DFT results

According to PET-MAD-S 1.6 (machine-learned potential), rhombohedral LiAuH2 [R-3m] (-3% uniaxial strain along [0001]) has an energy relative to the unstrained cell of 2.522 meV/atom and a uniaxial stress, positive in tension of -2.606 GPa.

At the r2SCAN level, LaTlOSe2 [Aem2] shows a calculated smallest direct gap of 0.850 eV.

According to PBEsol, cubic Fr2AgAsCl6 [Fm-3m] (-1.2% biaxial strain in the (001) plane) has a lowest optical phonon at the zone centre (negative if imaginary) of 39.71 cm⁻¹, a mean electronic relative permittivity of 5.455, a long-wavelength refractive index (mean over directions) of 2.336 and a birefringence (extraordinary less ordinary index) of -0.065.

At the HSE06 level, tetragonal CuGa3P2S2 [P-4m2] shows a calculated band gap of 1.85 eV.